DFT results

α-quartz SiO2 (space group P3221), C on Si's site next to Ga on Si's site, charge 0, spin 1/2, about C1 symmetry, nucleus: Ga with 4 O at 1.77 to 1.95 Å, part of the defect, 3.55 Å from the atom with the most spin
functional: r²SCAN on HSE06 geometries
remark: the isotropic part lacks core polarization; in a test radical the isotropic part was over 25% off the all-electron value
isotropic hf interaction constant a of ⁶⁹Ga: 0.19 MHz
anisotropic part (A∥ − a_iso)/2 of the ⁶⁹Ga hyperfine interaction: 0.39 MHz

wurtzite GaN (space group P63mc, No. 186), (V(N) + H(i)) complex, charge +1, spin 1/2, about Cs symmetry, nucleus: Ga with 1 H at 1.79 Å and 3 N at 1.90 to 1.91 Å, 3.46 Å from the atom with the most spin
functional: r²SCAN on HSE06 geometries
remark: this charge is never the stable one; the isotropic part lacks core polarization; in a test radical the isotropic part was over 25% off the all-electron value
isotropic hf interaction constant a of ⁶⁹Ga: 107 MHz
anisotropic part (A∥ − a_iso)/2 of the ⁶⁹Ga hyperfine interaction: 9.42 MHz

beta-Ga2O3 (space group C2/m, No. 12), Cr(Ga), charge +2, spin 1/2, on the Ga site with 4 O at a mean 1.84 Å, about Cs symmetry, nucleus: Ga with 6 O at 1.91 to 2.13 Å, 3.44 Å from the atom with the most spin, mean of 2 alike
functional: HSE06 hybrid DFT
remark: the isotropic part lacks core polarization
isotropic hf interaction constant a of ⁶⁹Ga: 28.2 MHz
anisotropic part (A∥ − a_iso)/2 of the ⁶⁹Ga hyperfine interaction: 2.02 MHz

zinc-blende GaAs (space group F-43m), P on Ga's site, charge +1, spin 1/2, about C3v symmetry, nucleus: Ga with 4 As at 2.44 to 2.49 Å, 2.49 Å from the atom with the most spin, mean of 3 alike
functional: r²SCAN on HSE06 geometries
remark: rough, as it's sensitive to the k-mesh; the isotropic part lacks core polarization; in a test radical the isotropic part was over 25% off the all-electron value
isotropic hf interaction constant a of ⁶⁹Ga: -17.3 MHz
anisotropic part (A∥ − a_iso)/2 of the ⁶⁹Ga hyperfine interaction: 0.38 MHz

zinc-blende GaP (space group F-43m, No. 216), (V(Ga) + V(P)) complex, charge +1, spin 1/2, about Cs symmetry, nucleus: Ga with 4 P at 2.34 to 2.38 Å, 2.35 Å from the atom with the most spin, mean of 2 alike
functional: PBEsol on HSE06 geometries
remark: the isotropic part lacks core polarization
isotropic hf interaction constant a of ⁶⁹Ga: -21.0 MHz
anisotropic part (A∥ − a_iso)/2 of the ⁶⁹Ga hyperfine interaction: 4.08 MHz

InGaZnO4 (space group P2/m), vacancy of In, Ga and Zn ordered in rows, charge -1, spin 1, on the In site with 6 O at a mean 2.19 Å, about C2h symmetry, nucleus: Ga with 5 O at 1.87 to 2.17 Å, 4.8 Å from the atom with the most spin, mean of 4 alike
functional: HSE06 hybrid DFT
remark: this charge is never the stable one; the isotropic part lacks core polarization
isotropic hf interaction constant a of ⁶⁹Ga: -1.50 MHz
anisotropic part (A∥ − a_iso)/2 of the ⁶⁹Ga hyperfine interaction: 0.11 MHz